DFT results

Calculations on Ag₄I₂BrCl (space group I4̄2m, #121) with HSE yield a theoretical minimum direct band gap of 2.46 eV, a theoretical band gap including spin-orbit coupling of 2.29 eV and a theoretical Eg^dir (with SOC) of 2.35 eV.

With r2SCAN+rVV10, we obtain for Zr₄PTe₄ (space group C2/m, #12) a number of electrons in occupied 4d states per Zr atom of 3.1, a mean energy of the filled zirconium 4d states measured from the Fermi level of -2.95 eV, a number of electrons in occupied 3p states per P atom of 3.6, a mean energy of the filled phosphorus 3p states measured from the Fermi level of -4.48 eV, a number of electrons in occupied 5s states per Te atom of 1.7 and a mean energy of the filled tellurium 5s states measured from the Fermi level of -11.90 eV.